1. TiMn3O6 (R3): PBE (remark: doubtful) hole eff. mass (directional harmonic avg.) 1.452 mₑ